Simulation summary

Task: estimate the PBEsol result for orthorhombic Fe3Ni4 (Immm).
Answer: volume 10.7 Å³/atom

Q: What does r²SCAN+rVV10 give for the (10-10) surface of Cu4Zn3Al2 (P-3m1) (7.2 Å film) (remark: doubtful: it includes the strain energy of another functional's geometry)?
A: The surface energy is 1.43 J/m2.